Calculated properties

Compound, System, Functional, Remark, Quadrupole coupling C_Q of ¹⁷O [MHz], Field-gradient asymmetry η
amorphous InGaZnO4, "O atom (neighbours Ga at 1.93 Å (which has 4 O), Zn at 1.96 Å (3 O), In at 2.13 Å (5 O), In at 2.48 Å (5 O); 2.03 Å from the defect) at an O vacancy (charge +2; the missing O was bonded to 2 In and 1 Zn; nearest metals In at 1.9 Å, In at 2.3 Å, Zn at 2.4 Å, Ga at 3.4 Å and Ga at 3.5 Å)", LAK on r2SCAN geometries, such values missed their lab check; a learned potential made the glass; includes a lasting rearrangement of the glass, -0.96, 0.08